Simulation summary

At the r²SCAN molecular dynamics level, the recoil ejection of HF from the surface of α-cristobalite SiO2(101) with 4.9 F per nm², after adding 4.9 HF per nm² (0 K, 1.63 nm² cell, one trajectory, 1.106 eV kick of HF as one unit along the outward surface normal, not covalently bound, F 1.21 Å beneath the topmost atom) (remark: may be off, as the trajectory didn't conserve energy well) shows a largest displacement in the slab (as the HF comes clear) of 0.67 Å.